LDA gives Si substituting for Al (12-fold site) in G-phase Ti$_{6}$Ni$_{7}$Al$_{16}$ (substitution level 1/16) a D(E) averaged from about 0.4 eV below to about 0.4 eV above E$_{F}$ of 0.439 states/eV per atom. rVV10 gives NbWV$_{2}$S$_{8}$ (space group P3m1) a D(E) averaged from about 0.4 eV below to about 0.4 eV above E$_{F}$ of 0.413 states/eV per atom, a spin polarization around the Fermi energy of -22.04 % and a highest spin moment of any atom of 0.837 μ_B. HSE03 predicts that SrGaSi (space group I4$_{1}$md) has a D(E) averaged from about 0.4 eV below to about 0.4 eV above E$_{F}$ of 0.368 states/eV per atom. r2SCAN gives YAg$_{9}$Bi$_{2}$ (space group C2/m) a D(E) averaged from about 0.4 eV below to about 0.4 eV above E$_{F}$ of 0.413 states/eV per atom. r2SCAN+D3(BJ) gives P substituting for S (3-fold site) in Bi$_{3}$S$_{4}$ (space group R$\bar{3}$m) (substitution level 1/16) a D(E) averaged from about 0.4 eV below to about 0.4 eV above E$_{F}$ of 0.300 states/eV per atom. optB88-vdW predicts that a neutral Sn antisite on the Au site (next to 1 Ag, 6 In and 1 Sn) in AgIn$_{6}$Au$_{5}$Sn$_{3}$ (space group P1) (calculated in a cell of 30 atoms) has a D(E) averaged from about 0.4 eV below to about 0.4 eV above E$_{F}$ of 0.337 states/eV per atom. LDA gives HfSeTe (space group P1) a D(E) averaged from about 0.4 eV below to about 0.4 eV above E$_{F}$ of 0.213 states/eV per atom. MS1 gives PtPd9Sn2 (space group P4/mmm) a D(E) averaged from about 0.4 eV below to about 0.4 eV above E$_{F}$ of 0.909 states/eV per atom.